r2SCAN with HSE06 band edges gives a H interstitial defect in YSc<sub>2</sub>N<sub>3</sub> (space group P-3m1) (in the growth environment that most promotes this defect) a defect formation energy at the valence band maximum (q = +1) of 0.46 eV and a defect formation energy at the valence band maximum (q = 0) of 1.37 eV.